Computed values

PBEsol predicts that In₅GaAs₃PSb₂ (P1, No. 1) (+2.4% equibiaxial strain in (010)) has a volume per atom of 29 Å³ per atom.

GAM gives VGa (Cmcm, No. 63) (remark: without LO-TO splitting) an ω_max(Γ) of 328 cm-1.

r2SCAN+D4 gives BaSrCu₂S₂F₂ (P4mm, No. 99) ([110], [001] shear strain component = +3.6%) a lowest zone-center optical phonon frequency (negative if imaginary) of 59.77 cm-1, an average electronic part of the relative permittivity of 5.023 and a static refractive index n(0) averaged over directions of 2.241.

LDA gives ScPb (Cmcm, No. 63) a density of states N(E) averaged over approximately EF ± 0.2 eV of 0.617 states/eV per atom and an avg. Fermi velocity vF of 4.272 10⁵ m/s.

BEEF-vdW predicts that Na2AgAsO4 (I-4) has a volume per atom of 15 Å³ per atom.

LAK gives Y₃AlSe₂ (C2/m, No. 12) a density of states N(E) averaged over approximately EF ± 0.4 eV of 0.225 states/eV per atom.

PBEsol+DMFT predicts that LaCo (R3̄m, No. 166) has a largest lasting magnetic moment of any d shell in the paramagnetic regime of 0.326 μB, a largest instantaneous d-shell moment m_inst of 1.474 μB and a quasiparticle mass renormalization of 1.385.

PBEsol predicts that Ti₄TaC₄ (I4/m, No. 87) has an elastic stiffness c33 of 489.4 GPa, an elastic stiffness c44 of 135.8 GPa, a Poisson's ratio (Hill) of 0.216, a vL (polycrystal) of 8.053 km s⁻¹, a polycrystalline transverse sound velocity of 4.849 km s⁻¹ and a Debye temperature from elastic constants of 713.9 K.

HSEsol gives Mg₂Cd₂STe₃ (Cm, No. 8) a polycrystalline transverse sound velocity of 1.798 km s⁻¹ and a Debye temperature from elastic constants of 192.3 K.

WC predicts that Zr₂AgSi (P4/mmm, No. 123) has a density of states N(E) averaged over approximately EF ± 0.2 eV of 0.739 states/eV per atom and an avg. Fermi velocity vF of 3.916 10⁵ m/s.

PET-OMAD-S (machine-learned potential) predicts that HgSn₄SeTe₄ (I4mm, No. 107) (in the PbSn₄SeTe₄ lattice) (remark: without LO-TO splitting) has an ω_max(Γ) of 118 cm-1.

MACE-MPA-0 (machine-learned potential) gives Sc2PBi (P63/mmc) (at 1.5 GPa) a lowest zone-center optical phonon frequency (negative if imaginary) of 56.65 cm-1.